First-principles data

* Zn2Pt3Sr3 (Cmcm): DFT (r2SCAN) Re(ε) at 633 nm -1.3, imaginary dielectric function ε2(633 nm) 15